{"formula": "O_i in a-In-Zn-O (In:Zn = 1:2)", "case": "at a site where it rests at charge 0 as a peroxide ion, with O bonded to Zn at 2.05 Å, Zn at 2.05 Å, Zn at 2.09 Å, and O bonded to Zn at 2.04 Å, In at 2.19 Å", "xc": "hybrid DFT (HSE06)", "remark": "a learned potential made the glass; not checked against measurements, and a related check on crystals missed; one site in one model", "transition level above valence band (0/-2) [eV]": 1.40}
{"formula": "interstitial Al in fluorinated silica glass (SiOF) containing 7% F", "case": "mean over cells' lowest sites", "xc": "HSE06 on r2SCAN geometries", "remark": "not checked against measurements; the glass is a bond-switching model", "transition level above valence band (+3/+1) [eV]": 2.59, "transition level above valence band (+1/0) [eV]": 4.99}
{"formula": "zinc-blende InAs", "sg": "F4̄3m", "case": "Pb substituting for In (PbIn)", "xc": "r2SCAN+rVV10 with HSE06 band edges + a hydrogenic model with r2SCAN's band mass", "remark": "spin-orbit coupling matters here, and is left out; this method missed its lab check", "transition level above valence band (+1/0) [eV]": 0.42, "transition level below conduction band (+1/0) [eV]": 0.00}
{"formula": "adatom of O on free-standing monolayer ZrNCl (β)", "xc": "hybrid DFT (HSE06)", "remark": "one charge is never the lowest in HSE06 (negative U); a charge is only barely stable; such values missed their lab check", "transition level above valence band (-1/-2) [eV]": 2.79, "transition level below conduction band (-1/-2) [eV]": 0.10, "transition level relative to the vacuum level (-1/-2) [eV]": -4.64}
{"formula": "diamond cubic Si", "case": "Nb on a lattice site (NbSi), net spin 1 μB at charge 0 and 2 μB at charge -1", "measured": "Si (Fd-3m): defect level below the conduction band 0.28 eV (for Nb, acceptor, Nb implanted, junction space-charge techniques)", "xc": "HISS", "remark": "this method missed its lab check", "transition level above valence band (0/-1) [eV]": 0.85, "transition level below conduction band (0/-1) [eV]": 0.57}
{"formula": "anatase TiO2", "sg": "I41/amd", "case": "Mg on Ti's site", "xc": "r2SCAN with HSE06 band edges", "remark": "the host's gap is unsure; the carriers probably lie mostly on the host's atoms", "transition level above valence band (+2/+1) [eV]": 0.78, "transition level below conduction band (+2/+1) [eV]": 2.85}
{"formula": "zinc-blende GaAs", "sg": "F4̄3m", "case": "Re substituting for Ga (ReGa), net spin 1 μB at charge +1 and 0 μB at charge 0", "xc": "HISS", "remark": "this method missed its lab check", "transition level above valence band (+1/0) [eV]": 0.38, "transition level below conduction band (+1/0) [eV]": 1.34}
{"formula": "baddeleyite-type HfO₂", "case": "C–Ti complex (CO–TiHf), in its lowest form at each charge", "xc": "DD-r2SCAN", "remark": "its two charges lie on unlike sites or axes; not checked against measurements", "transition level above valence band (+4/+2) [eV]": 2.69, "pressure coefficient of the transition level's height above the valence band (+4/+2) [meV/GPa]": -20, "pressure coefficient of the transition level's depth below the conduction band (+4/+2) [meV/GPa]": 28}
{"formula": "beta-Si₃N₄", "case": "Y substituting for Si (YSi), net spin 2 μB at charge +1 and 1 μB at charge 0", "xc": "hybrid DFT (HSE06)", "remark": "it has rearranged away from the named sites", "transition level above valence band (+1/0) [eV]": 0.34, "transition level below conduction band (+1/0) [eV]": 5.43}
{"formula": "α-Al₂O₃", "sg": "R3̄c", "case": "N substituting for O (NO)", "xc": "DD-RSH-CAM", "remark": "an unsure finite-size correction; the host's gap may be too wide; this method missed its lab check", "transition level above valence band (+5/+4) [eV]": 2.30, "transition level below conduction band (+5/+4) [eV]": 7.68}
{"formula": "monoclinic InGaZnO₄", "sg": "P2/m", "case": "vacancy–H complex (V(Ga)–Hᵢ), with its cations ordered, net spin 1 μB at charge +1 and 0 μB at charge 0", "xc": "DD-r2SCAN", "remark": "one charge is never the lowest (negative U)", "transition level above valence band (+1/0) [eV]": 2.00, "transition level below conduction band (+1/0) [eV]": 2.09}
{"formula": "2H-WSe₂", "case": "P substituting for W (PW)", "xc": "r2SCAN+rVV10 with HSE06 band edges", "remark": "a less sure level; this method missed its lab check", "transition level above valence band (0/-1) [eV]": 0.54, "transition level below conduction band (0/-1) [eV]": 0.97}
{"formula": "hexagonal BN", "case": "Pd substituting for B (PdB)", "xc": "r2SCAN+rVV10 with HSE06 band edges", "remark": "less sure for a partly filled d or f shell; an unsure finite-size correction; the host's gap may be too narrow", "transition level above valence band (-2/-3) [eV]": 5.04, "transition level below conduction band (-2/-3) [eV]": 0.47}
{"formula": "β-Ga₂O₃", "sg": "C2/m", "case": "Ni substituting for Ga (NiGa), on the 4i site with 6 O neighbours at a mean 2.00 Å", "xc": "DD-RSH-CAM", "remark": "less sure for a partly filled d or f shell; the host's gap may be too wide; this method missed its lab check", "transition level above valence band (+1/0) [eV]": 1.58, "transition level below conduction band (+1/0) [eV]": 4.16, "transition level above valence band (0/-1) [eV]": 2.52, "transition level below conduction band (0/-1) [eV]": 3.22}
{"formula": "cubic Sc2O3", "sg": "Ia-3", "case": "B on O's site", "xc": "hybrid DFT (HSE06)", "remark": "an unsure finite-size correction; a charge may not be stable; the host's gap may be too narrow", "transition level above valence band (+5/+4) [eV]": 2.96, "transition level below conduction band (+5/+4) [eV]": 2.76}
{"formula": "an extra Ru atom in hydrogenated amorphous silicon carbonitride (SiCN:H) with 39% H", "case": "mean over cells' lowest sites", "xc": "DD-PBE0 on r2SCAN geometries", "remark": "not checked against measurements; the glass is a bond-switching model", "transition level above valence band (+2/+1) [eV]": 1.74, "transition level above valence band (+1/0) [eV]": 2.28, "transition level above valence band (0/-1) [eV]": 3.82}
{"formula": "YAG (Y₃Al₅O₁₂)", "sg": "Ia3̄d", "case": "Sn substituting for Y (SnY)", "xc": "hybrid DFT (HSE06)", "remark": "the host's gap may be too narrow; this method missed its lab check", "transition level above valence band (+1/-1) [eV]": 3.90, "transition level below conduction band (+1/-1) [eV]": 2.40}
{"formula": "monoclinic ZrO2", "sg": "P21/c", "case": "interstitial F, net spin 1 μB at charge 0 and 0 μB at charge -1, in a metastable form at charge 0", "xc": "hybrid DFT (HSE06)", "transition level above valence band (0/-1) [eV]": 1.22, "transition level below conduction band (0/-1) [eV]": 4.07}
{"formula": "substitutional V on the Mo site next to a vacancy of Se in a freestanding 2H-MoSe₂ monolayer", "xc": "r2SCAN+rVV10", "remark": "such values missed their lab check", "transition level above valence band (+1/0) [eV]": -0.19, "transition level below conduction band (+1/0) [eV]": 1.76, "transition level relative to the vacuum level (+1/0) [eV]": -5.77, "transition level above valence band (0/-1) [eV]": 0.64, "transition level below conduction band (0/-1) [eV]": 0.93, "transition level relative to the vacuum level (0/-1) [eV]": -4.94}
{"formula": "rhombohedral LaAlO3", "sg": "R-3c", "case": "Sn on La's site", "xc": "DD-RSH-CAM", "remark": "r2SCAN misplaces the host's 4f levels; the host's gap may be too wide; this method missed its lab check", "transition level above valence band (+1/-1) [eV]": 3.14, "transition level below conduction band (+1/-1) [eV]": 3.24}
{"formula": "2H-MoS₂", "case": "Pd substituting for Mo (PdMo)", "xc": "hybrid DFT (HSE06)", "remark": "a less sure level; less sure for a partly filled d or f shell; a lower state may be missing", "transition level above valence band (0/-1) [eV]": 0.57, "transition level below conduction band (0/-1) [eV]": 0.88}
{"formula": "w-AlN", "case": "B–O complex (BAl–ON), in its lowest form at each charge", "xc": "DD-r2SCAN", "remark": "not checked against measurements", "transition level above valence band (+1/0) [eV]": 5.25, "pressure coefficient of the transition level's height above the valence band (+1/0) [meV/GPa]": 10, "pressure coefficient of the transition level's depth below the conduction band (+1/0) [meV/GPa]": 34}
{"formula": "O_i in a-In-Zn-O (In:Zn = 1:3)", "case": "at a site where it rests at charge 0 as a peroxide ion, with O bonded to Zn at 2.06 Å, Zn at 2.06 Å, In at 2.40 Å, and O bonded to Zn at 1.96 Å, Zn at 2.16 Å, Zn at 2.24 Å", "xc": "HSE06 (relaxed in HSE06)", "remark": "a learned potential made the glass; not checked against measurements, and a related check on crystals missed; one site in one model; includes a lasting rearrangement of the glass", "transition level above valence band (0/-2) [eV]": 1.49}
{"formula": "Te_i (intralayer) in free-standing monolayer 2H-MoTe₂", "xc": "hybrid DFT (HSE06)", "remark": "the same atoms are lower as another defect; such values missed their lab check", "transition level above valence band (+1/0) [eV]": 0.40, "transition level below conduction band (+1/0) [eV]": 1.17, "transition level relative to the vacuum level (+1/0) [eV]": -4.82, "transition level above valence band (0/-1) [eV]": 1.26, "transition level below conduction band (0/-1) [eV]": 0.31, "transition level relative to the vacuum level (0/-1) [eV]": -3.96}
{"formula": "cubic C", "sg": "Fd3̄m", "case": "Co on a lattice site (CoC), in its lowest form at each charge", "xc": "DFT (r2SCAN)", "transition level above valence band (0/-1) [eV]": 2.96, "pressure coefficient of the transition level's height above the valence band (0/-1) [meV/GPa]": 5, "pressure coefficient of the transition level's depth below the conduction band (0/-1) [meV/GPa]": 0}
{"formula": "zinc-blende Ge₀.₅Si₀.₅", "sg": "F4̄3m", "case": "Pd substituting for Ge (PdGe)", "xc": "G₀W₀@r2SCAN + r2SCAN relaxation energies", "remark": "less sure for a partly filled d or f shell; not converged with the cell's size; not checked against measurements", "transition level above valence band (0/-1) [eV]": 0.72}
{"formula": "an extra Ca atom in hydrogenated amorphous silicon carbide (SiC:H) with 42% H", "case": "mean over cells' lowest sites", "xc": "DD-PBE0 on r2SCAN geometries", "remark": "not checked against measurements; the glass is a bond-switching model; a charge between them is left out, as it didn't stay on the guest", "transition level above valence band (+2/0) [eV]": 1.77}
{"formula": "4H-SiC", "case": "interstitial Pt atom (Ptᵢ), net spin 0 μB at charge 0 and 1 μB at charge -1", "xc": "DD-r2SCAN", "transition level above valence band (0/-1) [eV]": 2.89, "transition level below conduction band (0/-1) [eV]": 0.61}
{"formula": "alpha-quartz SiO2", "sg": "P3221", "case": "interstitial B, in its lowest form at each charge", "xc": "hybrid DFT (HSE06)", "remark": "a doubtful state; not checked against measurements", "transition level above valence band (+3/+1) [eV]": 2.55}
{"formula": "Al7BN8", "sg": "Cm", "case": "interstitial As, an ordered alloy", "xc": "r2SCAN with HSE06 band edges", "remark": "a lower state may be missing; a charge may not be stable; the carriers may be the host's own; the host's gap may be too narrow", "transition level above valence band (-2/-3) [eV]": 4.98, "transition level below conduction band (-2/-3) [eV]": 0.10}
{"formula": "triclinic ordered Hf₀.₅Zr₀.₅O₂", "sg": "P1̄", "case": "Bi substituting for Hf (BiHf), an ordered alloy", "xc": "r2SCAN with HSE06 band edges", "remark": "spin-orbit coupling matters here, and is left out; the host's gap may be too narrow; this method missed its lab check", "transition level above valence band (+1/-1) [eV]": 1.94, "transition level below conduction band (+1/-1) [eV]": 3.44}
{"formula": "Al adatom on free-standing penta-PdSe₂ monolayer", "xc": "dielectric-dependent range-separated hybrid r2SCAN", "remark": "such values missed their lab check", "transition level above valence band (+1/0) [eV]": 1.11, "transition level below conduction band (+1/0) [eV]": 1.69, "transition level relative to the vacuum level (+1/0) [eV]": -5.18, "transition level above valence band (0/-1) [eV]": 1.67, "transition level below conduction band (0/-1) [eV]": 1.13, "transition level relative to the vacuum level (0/-1) [eV]": -4.63}